First-principles data

Q: What does PET-OMAD-S+D3(BJ) (machine-learned potential) give for XeF4 (space group #87)?
A: The volume is 15.9 Å³/atom.

Q: What does r2SCAN+SOC give for ScIrRuB2 (space group #119)?
A: The density of states within about 0.2 eV of the Fermi level is 0.324 states/eV per atom.

Q: What does DFT-HSE06 give for CaNaAuGeS4 (space group C2) (-3% biaxial strain in the (010) plane)?
A: The calculated smallest direct gap is 2.673 eV, the hole mass (harmonic mean over directions) is 0.809 m_e, the energy relative to the unstrained cell is 11.54 meV/atom and the mean in-plane stress, positive in tension is -2.560 GPa.

Q: What does rSCAN give for WZ AlAs (uniaxially strained by +2% along [0001])?
A: The hole mass (harmonic mean over directions) is 0.312 m_e, the energy relative to the unstrained cell is 4.150 meV/atom and the uniaxial stress, positive in tension is 2.913 GPa.

Task: estimate the HSE06+D3 result for LuAlCl6 (space group #5).
Answer: density 3.239 g/cm³, mean distance to the nearest neighbour 2.364 Å, lattice constant a 6.372 Å, lattice constant b 11.04 Å, lattice constant c 6.411 Å and β of the conventional cell 109.4 °

Q: What does DFT-PBEsol give for MgSnSe2 (space group #12) (remark: doubtful: the gap is so narrow that the bands may be crossed or inverted)?
A: The calculated smallest direct gap is 0.710 eV.

Q: What does PBEsol+DMFT give for Hf2Mn3Co (space group #166)?
A: The largest lasting moment of a d shell in the paramagnet is 0.634 μB, the largest instantaneous moment of a d shell is 2.096 μB and the mass enhancement of the quasiparticles is 1.594.

Q: What does DFT-r2SCAN give for Y8CoAg2 (space group C2/m) (+1.5% uniaxial strain along [001], other dimensions held)?
A: The density of states within about 0.4 eV of the Fermi level is 0.878 states/eV per atom, the energy relative to the unstrained cell is 1.599 meV/atom and the uniaxial stress, positive in tension is 1.272 GPa.

Task: estimate the HSE06+D3 result for CI3F3Si (space group #12).
Answer: calculated smallest direct gap 4.133 eV

Task: estimate the SOGGA11 result for ordered AlP0.625As0.375 (space group #6).
Answer: energy of formation -0.71 eV/atom

Q: What does DFT-r2SCAN give for In3As2Sb (space group #71) (+3% biaxial strain parallel to (001))?
A: The volume is 25.5 Å³/atom.

Q: What does LAK give for AlN (space group #216) (at 3 gigapascals)?
A: The mean electron mass is 0.39 m_e.

Q: What does DFT-PBEsol give for LaIr3B (space group #221)?
A: The density is 15.60 g/cm³, the mean distance to the nearest neighbour is 2.307 Å, the lattice constant a is 4.261 Å and the mean distance from the La site to its 12 nearest neighbours is 3.013 Å.

Task: estimate the optB88-vdW result for Co2Ge3 (space group C2/c).
Answer: density of states within about 0.2 eV of the Fermi level 0.471 states/eV per atom

Q: What does TM give for CdHgSe2 (space group P4/mmm) (at 1.5 GPa)?
A: The density of states within about 0.4 eV of the Fermi level is 0.384 states/eV per atom.

Q: What does MACE-MPA-0+D3(BJ) (machine-learned potential) give for InAlO3 (space group #161)?
A: The shear modulus (Hill average) is 95.71 GPa, the Young's modulus (Hill average) is 242.5 GPa, the elastic constant C11 is 360.5 GPa, the elastic constant C12 is 156.6 GPa, the elastic constant C13 is 90.44 GPa and the elastic constant C33 is 228.7 GPa.

Q: What does DFT-r2SCAN give for BiNbO4 (space group #36)?
A: The mean electron mass is 0.90 m_e.

Q: What does MACE-MPA-0 (machine-learned potential) give for HfIrFeB2 (space group #119)?
A: The elastic constant C44 is 121.0 GPa, the Poisson's ratio (Hill average) is 0.292, the longitudinal speed of sound in a polycrystal is 5.314 km/s, the transverse speed of sound in a polycrystal is 2.883 km/s and the elastic Debye temperature is 427.3 K.

Task: estimate the DFT-r2SCAN result for IrCoSi (space group #129).
Answer: elastic constant C33 514.5 GPa, elastic constant C44 77.42 GPa, Poisson's ratio (Hill average) 0.338, longitudinal speed of sound in a polycrystal 5.668 km/s, transverse speed of sound in a polycrystal 2.804 km/s and elastic Debye temperature 407.1 K

Q: What does DFT-r2SCAN give for CuRh2Se4 (space group Fd-3m) (-1.5% biaxial strain in the (100) plane)?
A: The density of states within about 0.4 eV of the Fermi level is 0.438 states/eV per atom, the energy relative to the unstrained cell is 3.364 meV/atom and the mean in-plane stress, positive in tension is -1.857 GPa.

Q: What does PET-OMat-S+D3(BJ) (machine-learned potential) give for TiMnRhGe (space group F-43m)?
A: The shear modulus (Hill average) is 116.0 GPa, the Young's modulus (Hill average) is 295.2 GPa, the elastic constant C11 is 374.4 GPa, the elastic constant C12 is 137.6 GPa, the elastic constant C44 is 114.4 GPa and the Poisson's ratio (Hill average) is 0.273.

Task: estimate the SevenNet-l3i5 (machine-learned potential) result for Ti3Pd2PtGe2Si (space group #38).
Answer: energy of formation -0.79 eV/atom

Task: estimate the DFT (LDA) result for Ta3Nb4C2N5 (space group #160).
Answer: density of states within about 0.4 eV of the Fermi level 0.386 states/eV per atom

Q: What does r2SCAN+D3(BJ) give for CH3F2NOS (space group #2) (at 2 gigapascals)?
A: The volume is 9.8 Å³/atom.

Task: estimate the DFT (LDA) result for MnPd2Au (space group Fm-3m).
Answer: net moment 1.11 μB/atom

Task: estimate the DFT-HSE06 result for Mn2FeCoC4 (space group I-4) (-3.6% uniaxial strain along [001], other dimensions held) (remark: doubtful).
Answer: energy relative to the unstrained cell 8.171 meV/atom and uniaxial stress, positive in tension -7.001 GPa

Task: estimate the DFT-HSE06 result for Zr2AgNi3In2 (space group P-4m2) (-1.5% uniaxial strain along [001]).
Answer: calculated band gap 0.00 eV

Q: What does DFT-r2SCAN give for CaCu2Se2 (space group #164)?
A: The hole mass (harmonic mean over directions) is 0.330 m_e.

Experimentally, NbO (defect NaCl type, Pm-3m) has a formation enthalpy of -406 kJ/mol, or -2.1 eV/atom.
Q: What does MACE-MPA-0 (machine-learned potential) give for NbO (space group #187)?
A: The energy of formation is -1.64 eV/atom.

Q: What does PET-OMAD-S (machine-learned potential) give for ordered Mo0.5W0.5Pt2Si3 (space group #6) (-1% biaxial strain parallel to (001))?
A: The volume is 14.4 Å³/atom.

Task: estimate the DFT-PBEsol result for Pb3HgTe4 (space group #1) (P1 ordering, 46% unlike pairs).
Answer: energy relative to the C2/m order -2.401 meV/atom

Q: What does r2SCANh give for C6F15P (space group R-3) (at 6 GPa)?
A: The calculated band gap is 5.87 eV.